[PBE] Sn2NbSSe5, sheet, +1% in-plane biaxial strain (remark: doubtful): electron work function = 5.39 eV
[r2SCAN] VTiHfN3 in P3m1, trigonal, biaxially strained by -1.6% in the (10-10) plane: V/N = 9.8 Å³ per atom
[r2SCAN] Sn2ZrTiO6 in Amm2, -0.75% biaxial strain in the (001) plane: V/N = 13.7 Å³ per atom
[PBE] MgZnO2 in R-3m, +2.4% uniaxial strain along [0001]: lattice parameter along the a axis = 3.027 Å, c = 15.17 Å, density = 5.038 g/cm³, average nearest-neighbor distance = 2.144 Å, minimum distance from Mg to its nearest neighbors = 2.131 Å, maximum distance from Mg to its first-shell neighbors = 2.131 Å